DFT results

G0W0 from HSE06 (with r2SCAN's spin-orbit coupling added) predicts that Hf(CN2)2 (hafnium carbodiimide) in Pbcn, #60 (start: HSE06) has a minimum direct G0W0 band gap with spin-orbit coupling (HSE06 starting point) of 5.01 eV and a G0W0+SOC offset of the lowest direct gap above the band gap (HSE06 starting point) of 0.00 eV.
DFT (r2SCAN) gives Ca2Ir2O7 in Fd-3m, #227 an E_form of -1.8 eV per atom.
derived from AMSET without the carriers' screening of phonons (r2SCAN's bands fitted to HSE06's, with spin-orbit coupling), and from the phonons' Boltzmann equation (r2SCAN+rVV10) gives chalcopyrite BeSnP2 a figure of merit zT at 600 K and optimal hole doping, with κl scaled from its 300 K value of 0.13.
hybrid DFT (HSE06) gives Ga4Se3S in P63mc, #186 (carriers: electrons) a minimum eigenvalue of the electron effective mass tensor at the HSE06 level of 0.39 mₑ, a me* (HSE06, heaviest direction) of 0.50 mₑ, an assured electron density-of-states effective mass (HSE06) of 0.25 mₑ, an n-type Fermi surface complexity factor Nv*K* from HSE06 of 5, an assured Nv*K* for electrons (HSE06) of 1.1 and a smallest HSE06 direct gap between the first and second conduction bands near the band edge of 0.00 eV.
DFT (r2SCAN) predicts that LiAsTeO6 in P-31c, #163 has a shear modulus of elasticity of 42 GPa and an E-modulus of 108 GPa.
hybrid DFT (HSE06) predicts that AgCdVO4 in Pnma, #62 has a theoretical band gap of 3.5 eV.
DFT (r2SCAN) gives LiMgZr in P4/nmm, #129 a √⟨v_F²⟩ of 4.91 10⁵ m/s, a plasma frequency for light polarized along a of 4.22 eV, a Drude plasma frequency for E ∥ b of 4.22 eV and an intraband plasma frequency for c-axis polarisation of 2.78 eV.
hybrid DFT (HSE06) gives Ba2NiWO6 (barium nickel tungstate) in Fm-3m, #225 a clamped-ion dielectric permittivity ε(∞) of 4.51, a lowest Γ-point optical vibrational wavenumber of 121 cm-1, a maximum zone-center phonon frequency with LO-TO splitting of 833 cm-1 and an average frequency ω_avg of the polar lattice vibrations of 198 cm-1.